When As3 In2 Ir1 Sr2 [P-6m2, hexagonal] is calculated with r²SCAN, the bulk modulus is 65 GPa.
We ran PBEsol on C3 Na2 O6 [C2/c, monoclinic] and found that its bulk modulus is 14 GPa.
When Bi1 Li1 S2 [Pnma, orthorhombic] is calculated with r²SCAN, the bulk modulus is 34 GPa.
We ran r²SCAN+rVV10 on TiNb3Te3I5 [R3m] and found that its bulk modulus is 44 GPa.
We ran r²SCAN on Al5 O15 P3 [C2, monoclinic] and found that its bulk modulus is 51 GPa.
We ran r²SCAN+rVV10 on As5 S3 Th4 [P4mm, tetragonal] and found that its bulk modulus is 106 GPa.
We ran r²SCAN on H1 Mn2 N1 [R-3m, rhombohedral] and found that its bulk modulus is 83 GPa.
When B2 Mn1 Mo2 [P4/mbm, tetragonal] is calculated with r²SCAN, the bulk modulus is 276 GPa.
When Ge2 N8 Ti5 [R-3m, rhombohedral] is calculated with r²SCAN, the bulk modulus is 128 GPa.
We ran r²SCAN+U on CsMo3O8 [P-3m1] and found that its bulk modulus is 29 GPa.
When BiTa7O19 [P-6c2] is calculated with r²SCAN, the bulk modulus is 200 GPa.
When Au3 K1 Si2 Sn1 Te6 [P312, trigonal] is calculated with r²SCAN+rVV10, the bulk modulus is 34 GPa.
We ran r²SCAN+rVV10 on Au1 Ga1 Se2 [Ibam, orthorhombic] and found that its bulk modulus is 30 GPa.
We ran r²SCAN on Li1 Nb1 O6 W1 [R3, rhombohedral] and found that its bulk modulus is 91 GPa.
We ran r²SCAN on Mo1 Sc1 Tc7 Zr3 [P3m1, trigonal] and found that its bulk modulus is 216 GPa.
We ran r²SCAN on N5 Zr6 [I4/mmm, tetragonal] and found that its bulk modulus is 232 GPa.
When ordered Ge<sub>0.75</sub>Si<sub>0.25</sub>O<sub>2</sub> [P3<sub>2</sub>, trigonal] is calculated with r²SCAN, the bulk modulus is 42 GPa.
We ran r²SCAN+rVV10 on B5 Ge1 Si1 [C2/m, monoclinic] and found that its bulk modulus is 163 GPa.
We ran r²SCAN+rVV10 on Al1 Ca1 Ge1 O6 Sr1 [F-43m, cubic] and found that its bulk modulus is 191 GPa.
When O5 V2 (Pmmn) is measured, the bulk modulus is 50 GPa. We ran r²SCAN+rVV10 on O5 V2 [C2/m, monoclinic] and found that its bulk modulus is 78 GPa.
We ran r²SCAN+U on K2 O9 Ti4 [C2/m, monoclinic] and found that its bulk modulus is 77 GPa.
When Al2 O4 Pb1 [Ama2, orthorhombic] is calculated with r²SCAN, the bulk modulus is 74 GPa.
When Ag1 I1 Rb2 [P4/mmm, tetragonal] is calculated with r²SCAN+rVV10, the bulk modulus is 11 GPa.
When Ba1 Ca2 P2 [P-3m1, trigonal] is calculated with r²SCAN+rVV10, the bulk modulus is 44 GPa.
We ran r²SCAN on O3 Pt1 Zn1 [R3c, rhombohedral] and found that its bulk modulus is 219 GPa.
We ran r²SCAN on Cl2 Hf2 N1 O1 [R3m, rhombohedral] and found that its bulk modulus is 42 GPa.
When Hf3 N16 Sc8 Zn1 Zr4 [R-3m, rhombohedral] is calculated with r²SCAN, the bulk modulus is 234 GPa.
We ran r²SCAN on Mg1 Se3 Th1 [Cmcm, orthorhombic] and found that its bulk modulus is 70 GPa.
When O4 V1 W1 [C2/m, monoclinic] is calculated with r²SCAN, the bulk modulus is 253 GPa.
When Ti3Nb2CN4 [R-3m] is calculated with r²SCAN, the bulk modulus is 299 GPa.
We ran r²SCAN on Co4 Cr2 O9 [P-3c1, trigonal] and found that its bulk modulus is 254 GPa.
We ran r²SCAN+rVV10 on Au6 Pd4 Po4 Te7 [C2/m, monoclinic] and found that its bulk modulus is 88 GPa.